DFT results

amorphous InGaZnO4 (a-InGaZnO4), Ga atom (bonded to 5 O; 3.36 Å from the defect) at interstitial H (charge -1; as H on metal; nearest metals In at 1.8 Å, In at 1.8 Å, Ga at 2.7 Å, Ga at 3.1 Å and In at 3.2 Å); LAK on r2SCAN geometries (remark: such values missed their lab check; a learned potential made the glass; usually not the lowest form at this charge); quadrupole coupling C_Q of ⁷¹Ga: 19.8 MHz